Calculated properties

r²SCAN ΔSCF run on beta-Ga2O3 in C2/m, Be on Ga's site next to Sn on Ga's site, charge 0, on the Ga site with 4 O at 1.84 to 1.87 Å and the Ga site with 6 O at 1.94 to 2.08 Å, atom: Sn with 6 O at 2.02 to 2.12 Å, part of the defect (remark: such values missed their lab check, which had only other elements) finished: core-level Sn 3d binding-energy shift (relative to Sn on Ga's site at charge +1) = -0.43 eV, initial-state part of the Sn 3d shift (relative to Sn on Ga's site at charge +1) = -0.42 eV, final-state (screening) part of the Sn 3d shift (relative to Sn on Ga's site at charge +1) = -0.01 eV